Calculated properties

We ran LC-ωPBE on monoclinic Cd3MgS4 (space group C2/m, #12) and found that its calculated band gap is 6.4 eV.

When Na2PbSnCl6 (space group R3) (-3% uniaxial strain along [0001], other dimensions held) is calculated with HSE, the calculated band gap is 4.3 eV.

When triclinic AlGaIn2Se6 (space group P1, #1) is calculated with MGGAC, the calculated band gap is 2.1 eV.

We ran HSE on tetragonal GaLuNY2 (space group P4/mmm, #123) and found that its calculated band gap is 0.0 eV.